Calculated properties

| Formula | Symmetry | Method | Formation enthalpy [eV per atom] |
|---|---|---|---|
| GeLa$_2$ | Pnma | r²SCAN | -0.73 |